crystal, system, method, remark, electron-impact total ionization cross section (TICS) at 50 eV [Å²], electron-impact total ionization cross section (TICS) at 70 eV [Å²], electron-impact total ionization cross section (TICS) at 100 eV [Å²], electron-impact total ionization cross section (TICS) at 200 eV [Å²], electron-impact total ionization cross section (TICS) at 500 eV [Å²], electron-impact total ionization cross section (TICS) at 1000 eV [Å²]
gaseous InMe2(NEt2), name: (diethylamido)dimethylindium, binary-encounter-Bethe (BEB) theory on G0W0 levels//ωB97X-D3(BJ), not checked against measurements, 24.8, 26.1, 25.3, 20.1, 11.9, 7.24
gaseous Zr(MeCp)Me(OMe), name: methoxo(methyl)(methylcyclopentadienyl)zirconium, binary-encounter-Bethe (BEB) theory on G0W0 levels//ωB97X-D3(BJ), not checked against measurements, 28.1, 29.3, 28.3, 22.2, 12.9, 7.82
gaseous Mo(NCMe), name: (acetonitrile)molybdenum, binary-encounter-Bethe (BEB) theory on G0W0 levels//ωB97X-D3(BJ), not checked against measurements, 14.3, 14.7, 14.1, 11.0, 6.41, 3.87
gaseous Y(NH2)(NEtMe)2, name: amidobis(ethylmethylamido)yttrium, binary-encounter-Bethe (BEB) theory on Hartree-Fock orbitals with an ωB97M-V threshold, not checked against measurements, 26.4, 28.1, 27.4, 21.8, 12.8, 7.76
gaseous PtMe(cod), "name: (1,5-cyclooctadiene)(methyl)platinum", binary-encounter-Bethe (BEB) theory on G0W0 levels//ωB97X-D3(BJ), not checked against measurements, 32.6, 33.9, 32.6, 25.5, 14.9, 8.98
gaseous Mo(OH), name: hydroxomolybdenum, binary-encounter-Bethe (BEB) theory on G0W0 levels//ωB97X-D3(BJ), not checked against measurements, 8.77, 9.03, 8.72, 6.95, 4.12, 2.51
gaseous Mo(OMe)4, name: tetramethoxomolybdenum, binary-encounter-Bethe (BEB) theory on G0W0 levels//ωB97X-D3(BJ), not checked against measurements; a ground state's spin is unsure, 24.0, 25.8, 25.5, 20.9, 12.5, 7.68
gaseous Rh(CO), name: carbonylrhodium, binary-encounter-Bethe (BEB) theory on G0W0 levels//ωB97X-D3(BJ), not checked against measurements, 9.83, 10.4, 10.2, 8.44, 5.15, 3.17
gaseous Ir(iPr-amd), "name: (N,N'-diisopropylacetamidinato)iridium", binary-encounter-Bethe (BEB) theory on G0W0 levels//ωB97X-D3(BJ), not checked against measurements, 37.8, 39.1, 37.5, 29.3, 17.0, 10.3
gaseous Hf(NMe2)3(OSiH3), name: tris(dimethylamido)(siloxo)hafnium, binary-encounter-Bethe (BEB) theory on Hartree-Fock orbitals with an ωB97M-V threshold, not checked against measurements, 30.5, 32.5, 31.8, 25.4, 15.0, 9.09
gaseous TaCl3(OEt), name: trichloro(ethoxo)tantalum, binary-encounter-Bethe (BEB) theory on G0W0 levels//ωB97X-D3(BJ), not checked against measurements, 21.2, 22.3, 21.6, 17.0, 9.91, 5.99
gaseous AlMe(SiH3), name: methyl(silyl)aluminium, binary-encounter-Bethe (BEB) theory on G0W0 levels//ωB97X-D3(BJ), not checked against measurements, 12.1, 12.0, 11.0, 8.00, 4.40, 2.59